Computed values

RaCaScNbO6 (space group F-43m) by DFT-PBEsol -> lowest optical phonon at the zone centre (negative if imaginary) -161.8 cm⁻¹, mean electronic relative permittivity 5.185, long-wavelength refractive index (mean over directions) 2.277, birefringence (extraordinary less ordinary index) 0.000